DFT results

Crystal; Space group; Method; Volume per atom [A^3/atom]
AlGaIn4NP5; No. 8; r²SCAN; 22